Within DFT (PBEsol), a Cu-on-Pd substitution (Cu_{Pd}) (5-fold site) in MgPd₄Sn₂ [R3̄m, #166] (1/16 substitution) is found to have a substitution energy E_sub of 0.96 eV.

Within r2SCAN+rVV10, an Ag-on-Pd substitution (Ag_{Pd}) (site 4 of 4) in YPd₉In₂ [P4/mmm, #123] (1/18 substitution) (remark: doubtful: it includes the strain energy of another functional's geometry) is found to have a substitution energy E_sub of 0.23 eV.

Within r2SCAN meta-GGA, a Pt-on-Ge substitution (Pt_{Ge}) in stannite-type CZGeS (1/4 substitution) is found to have a substitution energy E_sub of 1.79 eV.

An Y-on-Hf substitution (Y_{Hf}) in cubic trihafnium tetranitride (1/12 substitution) was studied in r2SCAN meta-GGA (remark: doubtful), where its substitution energy E_sub equals 1.69 eV.

Within SG4, a Si-on-Al substitution (Si_{Al}) in GaAlS₂Se [Cm, #8] (1/6 substitution) (remark: doubtful: it includes the strain energy of another functional's geometry) is found to have a substitution energy E_sub of 2.44 eV.

Within DFT (PBEsol), a Co-on-Fe substitution (Co_{Fe}) in NaLa₂FeO₆ [R3̄, #148] (1/4 substitution) is found to have a substitution energy E_sub of 1.86 eV.

Within r2SCAN meta-GGA, a Ge-on-Ga substitution (Ge_{Ga}) in ordered Sc₀.₂₅Ga₀.₅Al₀.₂₅N [Cmmm, #65] (1/8 substitution) is found to have a substitution energy E_sub of 1.74 eV.

A Sn-on-B substitution (Sn_{B}) in potassium metaborate (KBO₂) [R3̄c, #167] (1/12 substitution) was studied in r2SCAN meta-GGA, where its substitution energy E_sub equals 5.46 eV.

A Pb-on-In substitution (Pb_{In}) (site 3 of 3) in Ba₂Ag₃In₄Ga [C222, #21] (1/12 substitution) was studied in HSE06 hybrid DFT, where its substitution energy E_sub equals 0.04 eV.

Within HSE06 hybrid DFT, Ni substituting for Cr (site 2 of 3) in Cr5B6 [Cmmm] (1 in 20) is found to have a substitution energy E_sub of -0.01 eV.

An In-on-Zn substitution (In_{Zn}) (site 2 of 2) in CdHgZnTe₃ [P3m1, #156] (1/8 substitution) was studied in PBEsol+D3(BJ) (remark: doubtful: it includes the strain energy of another functional's geometry), where its substitution energy E_sub equals 0.68 eV.

Within SCAN+rVV10, a Fe-on-Cu substitution (Fe_{Cu}) in Mg₂NiCu [Fm3̄m, #225] (1/8 substitution) (remark: doubtful: it includes the strain energy of another functional's geometry) is found to have a substitution energy E_sub of 1.17 eV.

Within PET-OMat-S (machine-learned potential), a Sr-on-Rb substitution (Sr_{Rb}) in Rb₂AcOsO₆ [Fm3̄m, #225] (1/8 substitution) is found to have a substitution energy E_sub of -2.27 eV.

A Mo-on-Ta substitution (Mo_{Ta}) in cubic perovskite potassium metatantalate (1/8 substitution) was studied in r2SCAN meta-GGA, where its substitution energy E_sub equals 4.08 eV.

A P-on-N substitution (P_{N}) in Zr₂N₂S [P3̄m1, #164] (1/12 substitution) was studied in SevenNet-l3i5 (machine-learned potential), where its substitution energy E_sub equals 3.50 eV.

A Bi-on-Te substitution (Bi_{Te}) in ordered Ga₀.₅Al₀.₅Te₀.₅S₀.₅ [P3m1, #156] (1/9 substitution) was studied in DFT-LDA (remark: doubtful: it includes the strain energy of another functional's geometry), where its substitution energy E_sub equals 1.35 eV.

Within DFT-LDA, a P-on-Te substitution (P_{Te}) (next to 6 Sn) in PbSnSeTe [R3̄m, #166] (1/8 substitution) (remark: doubtful: it includes the strain energy of another functional's geometry) is found to have a substitution energy E_sub of 1.20 eV.

A Zn-on-Na substitution (Zn_{Na}) in sodium yttrium diphosphate (NaYP₂O₇) [P2₁, #4] (1/4 substitution) was studied in DFT (PBEsol), where its substitution energy E_sub equals 4.00 eV.

Within DFT-LDA, an In-on-Cd substitution (In_{Cd}) (site 3 of 3) in Rb₂Cd₅As₄ [Cmcm, #63] (1/20 substitution) (remark: doubtful: it includes the strain energy of another functional's geometry) is found to have a substitution energy E_sub of 0.23 eV.

A C-on-O substitution (C_{O}) (3-fold site) in M-gadolinium orthoniobate (1/16 substitution) was studied in DFT (PBEsol) (remark: doubtful: a label or description may not fit the structure that was computed), where its substitution energy E_sub equals 8.87 eV.

Within PET-OMat-S (machine-learned potential), a Te-on-Se substitution (Te_{Se}) in ordered In₀.₅Al₀.₅Se [I4/mcm, #140] (1/16 substitution) is found to have a substitution energy E_sub of 0.72 eV.

P substituting for O (site 1 of 3) in Sr2SnO4 [P42/ncm] (1 in 16) was studied in r2SCAN meta-GGA, where its substitution energy E_sub equals 7.41 eV.

Within r2SCAN+SOC, a Cl-on-Se substitution (Cl_{Se}) (site 4 of 7) in Hf₃Ta₂S₃Se₇ [P3m1, #156] (1/21 substitution) (remark: doubtful: it includes the strain energy of another functional's geometry) is found to have a substitution energy E_sub of -0.48 eV.

Within r2SCAN meta-GGA, a Nb-on-Ta substitution (Nb_{Ta}) in M-type gadolinium orthotantalate (1/4 substitution) (remark: doubtful: it includes the strain energy of another functional's geometry) is found to have a substitution energy E_sub of 0.44 eV.

A Fe-on-Al substitution (Fe_{Al}) in aluminium nitride (AlN) [Fm3̄m, #225] (1/16 substitution) was studied in r2SCAN meta-GGA, where its substitution energy E_sub equals 3.82 eV.

Within DFT (PBEsol), a Bi-on-Sn substitution (Bi_{Sn}) in Au₇AgIn₂Sn₂ [C2/m, #12] (1/4 substitution) (remark: doubtful) is found to have a substitution energy E_sub of 0.27 eV.

Within HSE06 hybrid DFT, Ba substituting for La in LaPd5P [P4/mmm] (1 in 4) is found to have a substitution energy E_sub of 1.93 eV.

Within DFT (PBEsol), Bi substituting for Si in La2SiO5 [P21/c] (1 in 4) is found to have a substitution energy E_sub of 7.95 eV.

A Sc-on-Ti substitution (Sc_{Ti}) in TiV₅W₂ [I4/mmm, #139] (1/4 substitution) was studied in r2SCAN+SOC, where its substitution energy E_sub equals 1.13 eV.

Within HSE06 hybrid DFT, a S-on-O substitution (S_{O}) (site 1 of 3) in monoclinic double perovskite MgLa₂HfO₆ (1/24 substitution) (remark: doubtful: two programs disagree under PBEsol) is found to have a substitution energy E_sub of 3.88 eV.

A Sb-on-Ti substitution (Sb_{Ti}) in δ′-dititanium nitride (1/20 substitution) was studied in PET-OMat-S (machine-learned potential), where its substitution energy E_sub equals 4.02 eV.

A Mn-on-Fe substitution (Mn_{Fe}) (8-fold site) in Ti₃VFe₄ [P4/mmm, #123] (1/16 substitution) was studied in r2SCAN meta-GGA (remark: doubtful), where its substitution energy E_sub equals 0.18 eV.